At the r2SCAN level, Zr2BiN in P63/mmc shows a formation energy of -1.07 eV per atom.
According to r²SCAN+rVV10, Lu6Mg3O2N2Se6F2 in P-1 has a formation energy of -2.51 eV per atom.
According to r2SCAN, Sr16Sn7PoO32 in P2/m, monoclinic has a formation energy of -2.58 eV per atom.
At the r2SCAN level, Th2ZrN3 in P-3m1, trigonal shows a formation energy of -1.74 eV per atom.
At the r2SCAN level, SrZr2CN2 in P-3m1, trigonal shows a formation energy of -1.36 eV per atom.
According to r2SCAN, Pm2Y2O5Se in P-3m1, trigonal has a formation energy of -3.55 eV per atom.
At the revTPSS level, Cu17ZnP9 in I-4m2 shows a formation energy of -0.03 eV per atom.
At the r2SCAN level, Rb2Sr2GeNb2O10 in P4/mmm, tetragonal shows a formation energy of -2.73 eV per atom.